First-principles data

Q: What does PBEsol give for the hexagonal TaSi2(0001) surface (slab thickness = 6.6 Å)?
A: The average nearest-neighbour interatomic distance is 2.588 Å, the separation of the film's two opposite outermost atomic planes is 4.513 Å and the shortest interatomic distance is 2.539 Å.

Task: estimate the EAM (force field) result for the CuAl(100) surface (C2/m) (slab thickness = 8.6 Å).
Answer: surface energy σ 1.2 J/m^2

Q: What does PBEsol give for neutral antisite Ga on the Al sublattice in ordered Ga0.75Al0.25N (Cmm2) ((110) biaxial strain ε = +1%, 32-atom cell, relative to the pure elements) (remark: doubtful: it includes the strain energy of another functional's geometry)?
A: The formation energy E_f is 1.8 eV.

Task: estimate the HSE06 result for Pb at the In position in a sheet of InSe (substituted fraction x = 1/18).
Answer: maximum site-projected spin moment 0.158 μ_B

Task: estimate the PBE result for a two-dimensional structure of W3TaS8.
Answer: average nearest-neighbour interatomic distance 2.428 Å, distance between the outermost atomic planes 3.126 Å, lattice parameter along the a axis 6.475 Å, mean separation ⟨d⟩ between tantalum and its 6 closest neighbors 2.457 Å and mean separation ⟨d⟩ between tungsten and its 6 closest neighbors 2.426 Å

Q: What does PBEsol give for the BiSbTe4(010) surface (C2/m) (slab thickness = 4.6 Å)?
A: The surface energy σ is 0.3 J/m^2.

Q: What does PBE give for the WV2C3(10-10) surface (P-62c) (slab thickness = 4.3 Å) (remark: doubtful: it includes the strain energy of another functional's geometry)?
A: The surface energy σ is 3.1 J/m^2.

Task: estimate the HSE06@PBE result for the (110) surface of 3C-SiC (F-43m) (10.8 Å film, hydrogen-capped).
Answer: VBM depth below vacuum 5.7 eV

Task: estimate the LDA result for the rutile VO2(001) surface (slab thickness = 6.8 Å).
Answer: surface energy σ 1.7 J/m^2

Task: estimate the r²SCAN+rVV10 result for a (11-20) film of InGaPAs (about 8 Å thick (on the ordered crystal's own axes), with N for the outermost As).
Answer: EA 4.1 eV

Q: What does PBEsol give for InAl2Sc3N6 (Cm) (remark: doubtful)?
A: The CBM effective mass is 0.27 m0.

Task: estimate the SevenNet-0 (machine-learned potential) result for HgRbF3 (Pm-3m).
Answer: Hill shear modulus 14.50 GPa, isotropic Young's modulus in the Voigt–Reuss–Hill (VRH) scheme 39.26 GPa, elastic stiffness constant C11 76.43 GPa, elastic stiffness constant C12 28.99 GPa, elastic stiffness constant C44 10.31 GPa and Poisson's ratio (Voigt–Reuss–Hill average) 0.354

Q: What does PBEsol give for ordered Mg0.5Zn0.25Hg0.25S0.25Te0.75 (Pmm2)?
A: The E_form is -0.6 eV per atom.

Task: estimate the PBEsol result for the ilmenite-type SnZnO3(0001) surface (slab thickness = 4.7 Å).
Answer: surface energy σ 0.5 J/m^2

Q: What does PET-OMat-S (machine-learned potential) give for In2B4N3P3 (Cm)?
A: The E_form is -0.1 eV per atom.

Task: estimate the PET-OMat-S (machine-learned potential) result for the B1 GeC(001) surface (slab thickness = 10.8 Å).
Answer: surface energy σ 0.7 J/m^2